Simulation summary

r²SCAN+rVV10 gives 1T-TiS<sub>2</sub> monolayer, free-standing, with adjacent upper-face and lower-face S vacancies at minimum separation and one Cs atom (transition-state structure for through-plane migration across the sheet) a ΔE<sub>def</sub>(sheet) of 3.36 eV.